DFT results

- hexagonal YSi₂, silicon-site tin, site fraction 1/16: r²SCAN density of states within about 0.4 eV of the Fermi level 0.488 states/eV per atom
- SnPt₄Se₁₀ in P-3m1, neutral missing selenium atom (site 4 of 5), simulation box of 45 atoms: TASK density of states within about 0.4 eV of the Fermi level 0.179 states/eV per atom
- W₃VS₇Se in Pm, neutral missing sulfur atom (site 4 of 7), simulation box of 24 atoms: TM density of states within about 0.4 eV of the Fermi level 0.366 states/eV per atom
- La₂Ir₅Ni₅ in Pmmm, iridium-site silver (next to 4 Ir and 4 Ni), x_Ag = 20%: vdW-DF-C09 density of states within about 0.4 eV of the Fermi level 1.053 states/eV per atom
- Cs2HgF6 in Fm-3m: LDA density of states within about 0.4 eV of the Fermi level 0.610 states/eV per atom
- RuCoGaGe in F-43m, gallium-site tin, site fraction 1/8: AM05 density of states within about 0.4 eV of the Fermi level 0.544 states/eV per atom
- Ag₁₂Zn₃Ga in P4/mmm, neutral interstitial carbon atom, simulation box of 32 atoms: r²SCAN (remark: doubtful) density of states within about 0.4 eV of the Fermi level 0.252 states/eV per atom
- Nb₅V₃C₃N₅ in P3m1, nitrogen-site oxygen (site 3 of 5), x_O = 5%: r²SCAN density of states within about 0.4 eV of the Fermi level 0.468 states/eV per atom